Calculated properties

Formula, Space group, System, Functional, Remark, Specific surface energy [J m-2]
tetragonal Sn2CuZr, #129, (1 0 2) slab, r2SCAN meta-GGA, -, 1.2
orthorhombic ScCuSrTe3, #62, (0 0 1) slab, r2SCAN meta-GGA, -, 0.5
cubic Ga5Sc3O12, #230, (1 1 0) slab, r2SCAN meta-GGA, -, 1.9
monoclinic NiZr2As, #11, "(1 0 0) slab, no spin", r2SCAN+rVV10, -, 2.0
hexagonal HfSc, #187, (11-22) slab, r2SCAN meta-GGA, -, 1.7
VMnGa5, Cmmm, (130) surface, r2SCAN meta-GGA, -, 1.3
monoclinic BeGeAsP, #9, (2 0 -1) slab, r2SCAN+rVV10, -, 1.2
YBO3, Cmcm, (010) surface, r2SCAN meta-GGA, -, 1.0
orthorhombic Ni3As2O8, -, (1 3 0) slab, r2SCAN+U+rVV10, -, 1.4
orthorhombic Hf2AcN3, #71, (1 0 5) slab, r2SCAN meta-GGA, -, 1.4
orthorhombic MgCaGeO4, #62, (2 1 1) slab, r2SCAN meta-GGA, may be polar, 1.4
monoclinic Al3Ag5, #12, (1 0 0) slab, r2SCAN meta-GGA, -, 0.9